Simulation summary

The (110) surface of TaRh2Al [P4/mmm] (10.2 Å film) was studied in LDA, where its calculated band gap equals 0.00 eV.